DFT results

formula  symmetry  theory  lowest optical phonon at the zone centre (negative if imaginary) [cm⁻¹]
Hg2Zn3S4Se  I-4m2  Stillinger-Weber (force field)  42.98
Nb4AlC2P  #187  DFT (PBEsol)  105.9
Zr3GaO (zirconium gallium oxide)  #63  DFT (PBEsol)  111.6
intermetallic SrRhZn  #62  PET-OMat-S (machine-learned potential)  58.76
TeSeF  P-1  rVV10  42.38
HfSnS2 (hafnium tin sulfide)  #166  DFT (PBEsol)  29.76
HgZn3SSe3  #8  Stillinger-Weber (force field)  61.44
Sc3Zn4Si2 (scandium zinc silicide)  #189  PET-OMat-S (machine-learned potential)  117.9
intermetallic Sc5IrNi4  #123  DFT (PBEsol)  54.59
Cd4SnSe5 (cadmium tin selenide)  #139  DFT (PBEsol)  32.56
ordered Cs0.2K0.8H  #12  DFT (PBEsol)  46.06
FeCo2Ni2  R-3m  DFT (r2SCAN)  84.54
intermetallic CoNi3  #44  DFT (r2SCAN)  131.3
Ca2Ni2GaC  Immm  DFT (PBEsol)  126.3
intermetallic Co7Pt6  #166  DFT (PBEsol)  44.92
CaZn3Ge2 (calcium zinc germanide)  #12  DFT (PBEsol)  42.69
intermetallic Ti2Au  #139  vdW-DF-cx  126.2
Cd3Hg2SeTe4  #44  MACE-MPA-0 (machine-learned potential)  22.74
MgAl2GeO6  #15  DFT (PBEsol)  91.60
MgSc2Hf  P4/mmm  SevenNet-0 (machine-learned potential)  75.23
AcLaS4 (actinium lanthanum sulfide)  #8  DFT (PBEsol)  63.85
intermetallic Ti6CoCu5  #35  MACE-MPA-0 (machine-learned potential)  51.98
intermetallic Fe2Pd5  #15  EAM (force field)  80.37
Hf2AlC MAX phase  P63/mmc  DFT (PBEsol)  53.19